Simulation summary

Q: What does harmonic transition-state theory on rev-vdW-DF2 give for the dissociation of Ti(CH3)Cl3* into Ti(CH3)Cl2* and Cl* on the Si-terminated C54 TiSi2(111) surface precovered with 17.6 Ti atoms/nm² (in-plane cell area 1.36 nm²) (remark: this method missed its lab check on clean surfaces' barriers; the program warned about an electronic state; may be too fast, as any rise to the separated fragments isn't counted)?
A: The log10 of the reaction probability per gas-surface collision at 300 °C is 0.0.